At the r2SCAN meta-GGA level, the (112) surface of CoNiGa₈ in No. 123 (no spin) shows a surface energy of 1.04 J/m2. At the r2SCAN meta-GGA level, orthorhombic ZnSnN₂ in No. 33 (temperature: 300) shows a lattice thermal conductivity along c at 300 K by the Boltzmann equation in r2SCAN of 47.21 W/(m K). At the PET-OMAD, anharmonic (SCPH), on a structure that the potential relaxed and DFT didn't level, Nb₄MoGaAl₂ in No. 140 (temperature: 300) shows a lowest static frequency in the superlattice at 300 K by SCPH in a learned potential of 51 cm⁻¹, a static frequency of the softest mode that doubles the cell at 300 K by SCPH in a learned potential of 51 cm⁻¹, an anharmonicity σ, with zero-point motion, at 300 K by SCPH in a learned potential of 0.18, a vibrational free energy at 300 K by SCPH in a learned potential of -7.0 meV per atom, a temperature from which it is stable by SCPH in a learned potential of 0.0 K and an anharmonicity σ, without zero-point motion, at 300 K by SCPH in a learned potential of 0.18. At the r2SCAN, intrinsic part, bands filled at 300 K level, Hf₂S in No. 194 shows a spin Hall conductivity in r2SCAN with the spin along its own flow of 137 ħ/e S/cm and a spin Hall conductivity in r2SCAN of -129 ħ/e S/cm. At the r2SCAN+rVV10 level, Cs₂NaSb in No. 160 shows a formation energy of -0.55 eV/atom. At the r2SCAN meta-GGA level, YRh₅ in No. 191 shows a formation energy of -0.32 eV/atom. According to r2SCAN, with independent particles, Ca₄Nd₂Pb₂CO in No. 123 (gap: HSE06, wavelength: 359, period: 100, width: 30, height: 150) has a film's refractive index n at 359 nm of 2.89 and a film's extinction coefficient k at 359 nm of 2.55. According to r2SCAN meta-GGA, B3O2F5 in P21 has a static dielectric constant of 3.0. At the HSE06 hybrid DFT level, Cs(OF₂)(PF₆) in No. 2 shows a calculated least direct gap of 6.45 eV. At the r2SCAN meta-GGA level, TmCr₆GaGe₅ in No. 6 shows a shear modulus of 84 GPa and a Young's modulus of 193 GPa. According to r2SCAN+U, TlCuO in No. 15 has a Young's modulus of 19 GPa. At the Boltzmann equation in PET-MAD, on a structure that the potential relaxed and DFT didn't level, K₂CdZn₂SnTe₆ in No. 15 (temperature: 300) shows a share of the lattice thermal conductivity that is tunnelling between modes at 300 K by the Boltzmann equation in a learned potential of 49.21 %, a share of the heat-carrying phonons' scattering that is by four-phonon collisions at 300 K by the Boltzmann equation in a learned potential of 14.3 %, a free path beyond which half of the heat is carried at 300 K by the Boltzmann equation in a learned potential of 6.7 nm, a lattice thermal conductivity along a at 300 K by the Boltzmann equation in a learned potential of 0.35 W/(m K), a lattice thermal conductivity along b at 300 K by the Boltzmann equation in a learned potential of 0.32 W/(m K) and a lattice thermal conductivity along c at 300 K by the Boltzmann equation in a learned potential of 0.19 W/(m K).